Computed values

Calculations on Ta4PtNi(101) (P4/mcc, No. 124) (film 3.9 angstroms in thickness) with EAM (force field) yield a surface energy of 2.1 J/m².
With DFT (PBEsol), we obtain for RbSbF3Br(010) (P-1, No. 2) (film 6.8 angstroms in thickness) a surface energy of 0.1 J/m².
Calculations on Ir2Pt(010) (Cmcm, No. 63) (film 11.6 angstroms in thickness) with HSE12s (remark: doubtful: it includes the strain energy of another functional's geometry) yield a surface energy of 2.5 J/m².
With PET-OMAD-S (machine-learned potential), we obtain for Ta3W2C5(010) (Immm, No. 71) (film 4.4 angstroms in thickness) a surface energy of 1.5 J/m².
Calculations on V3W3N4(110) (P4mm, No. 99) (film 8.2 angstroms in thickness) with r2SCAN+SOC (remark: doubtful: it includes the strain energy of another functional's geometry) yield a surface energy of 1.8 J/m².
With revTPSS, we obtain for Rb2Se5(010) (C2/m, No. 12) (film 21.2 angstroms in thickness) (remark: doubtful: it includes the strain energy of another functional's geometry) a surface energy of 0.2 J/m².
With DFT (PBEsol), we obtain for CoPt3Cu3(11-20) (R3m, No. 160) (film 6.6 angstroms in thickness) a surface energy of 2.1 J/m².
Calculations on Cs3RbK2Sb2(11-20) (P3m1, No. 156) (film 6.1 angstroms in thickness) with hybrid DFT (HSE06) (remark: doubtful: it includes the strain energy of another functional's geometry) yield a surface energy of 0.2 J/m².
With DFT (LDA), we obtain for AgGaOS(001) (P21/c, No. 14) (film 11.6 angstroms in thickness) (remark: doubtful: it includes the strain energy of another functional's geometry) a surface energy of 0.6 J/m².
Calculations on the (010) surface of Pb4SnS4Se (Imm2) (8.9 Å film) with hybrid DFT (HSE06) yield a surface energy of 0.2 J/m².
With DFT (LDA), we obtain for Ta2Ir2AlSb(110) (I-42d, No. 122) (film 10.7 angstroms in thickness) (remark: doubtful: it includes the strain energy of another functional's geometry) a surface energy of 2.5 J/m².
Calculations on the (100) surface of V5Ru2 (C2/m) (9.3 Å film) with HISS (remark: doubtful: it includes the strain energy of another functional's geometry) yield a surface energy of 3.6 J/m².